DFT results

millerite (nickel sulphide) (R3m) by r2SCAN meta-GGA => ε′(633 nm) -2.7, ε″(633 nm) 20
Hf2RhZn (P4/mmm) by r2SCAN meta-GGA => ε′(633 nm) 1.5, ε″(633 nm) 21
tetragonal ScRu4Sn6 (I-42m) by r2SCAN meta-GGA => ε′(633 nm) 12, ε″(633 nm) 15
orthorhombic TaZn5 (Cmmm) by r2SCAN meta-GGA => ε′(633 nm) 6.5, ε″(633 nm) 21
orthorhombic Hf2SeS2 (Immm) by r2SCAN meta-GGA => ε′(633 nm) 4.2, ε″(633 nm) 4.2
orthorhombic TaZnAl (Amm2) by r2SCAN meta-GGA => ε′(633 nm) 4.3, ε″(633 nm) 24
YNpAs2 (P4/mmm) by r2SCAN meta-GGA => ε′(633 nm) 7.5, ε″(633 nm) 8.1
Mg2PtSi2 (P4/mbm) by r2SCAN meta-GGA => ε′(633 nm) 7.7, ε″(633 nm) 17